Computed values

CuAu-ordered Ga2PAs (P-4m2) (-2% biaxial strain in the (001) plane) was studied in DFT (PBE), where its frequency of the lowest Γ-point optical mode (negative values denote imaginary frequencies) equals 83.06 cm^-1.
Cu₂GaAlO₄ (#164) was studied in MACE-MPA-0 (machine-learned potential), where its polycrystalline shear modulus in the Voigt-Reuss-Hill approximation equals 64.24 GPa, its Hill Young's modulus EH equals 168.8 GPa, its second-order elastic constant C11 equals 232.9 GPa, its second-order elastic constant C12 equals 79.47 GPa, its second-order elastic constant C13 equals 86.83 GPa and its second-order elastic constant C33 equals 445.0 GPa.
Within PBE+D3(BJ), Ga₄TeSe₂S (#160) (-2.4% biaxial strain in the (0001) plane) is found to have an out-of-plane strain normal to (0001) of 1.564 %.
Within HSE06 hybrid DFT, SiGe₃ (#115) (-2% biaxial strain in the (001) plane) is found to have a calculated minimum vertical band gap of 1.316 eV.
InGaS2 (P-6m2) was studied in r²SCAN+D3(BJ), where its second-order elastic constant C33 equals 43.20 GPa, its second-order elastic constant C44 equals 9.08 GPa and its Voigt-Reuss-Hill Poisson ratio ν_VRH equals 0.258.
GeSn₇ (#215) (-0.8% uniaxial strain along [110]) was studied in r2SCAN meta-GGA, where its electronic density of states near the Fermi level (within about 0.2 eV) equals 0.055 states/eV per atom, its elastic strain energy equals 0.530 meV per atom and its axial stress under uniaxial loading (tensile positive) equals -0.572 GPa.
Within MACE-MPA-0 (machine-learned potential), Pb₂NbTiO₆ (#123) (+3% uniaxial strain along [110], other dimensions held) is found to have an elastic strain energy of 9.040 meV per atom and an axial stress under uniaxial loading (tensile positive) of 7.077 GPa.
YGaAl₂N₄ (#111) was studied in PET-OMAD-S (machine-learned potential), where its frequency of the lowest Γ-point optical mode (negative values denote imaginary frequencies) equals 146.3 cm^-1.
ZrRh₃B₂ (#191) was studied in DFT (PBE), where its E_f equals -0.6 eV per atom.
Within DFT (PBEsol), In2AlSbAs2 (P3m1) (+1.6% biaxial strain in the (0001) plane) is found to have an elastic strain energy of 4.736 meV per atom and an average in-plane normal stress (+ tensile, − compressive) of 1.646 GPa.
Ti3NbN4 (P4/mmm) was studied in GFN1-xTB (tight binding) (remark: without LO-TO splitting), where its highest phonon wavenumber at q = 0 (without LO–TO splitting) equals 458 cm^-1.
Within DFT (PBE), Ni₂Pt₂GeSi₃ (#6) (remark: doubtful: the k-mesh, or the interpolation on it, may be too coarse) is found to have an electronic density of states near the Fermi level (within about 0.2 eV) of 0.297 states/eV per atom.